{"formula": "tetragonal AlN (aluminium nitride)", "sg": "P42/mnm", "xc": "DFT (LDA)", "calculated band gap [eV]": 4.0, "experimental value": "AlN (phase not stated): band gap = 6.2 eV (extrapolated to 0 K, Varshni fit)"}
{"formula": "GaAl4P2As3", "sg": "I-4m2", "xc": "DFT (r2SCAN)", "calculated band gap [eV]": 1.8}
{"formula": "rhombohedral Ba2CuO2F", "sg": "R-3m", "case": "(0001)-plane biaxial strain: +1%", "xc": "hybrid DFT (HSE06)", "calculated band gap [eV]": 3.8}
{"formula": "tetragonal BeCd4Se5", "sg": "I-4", "xc": "hybrid DFT (HSE06)", "calculated band gap [eV]": 1.9}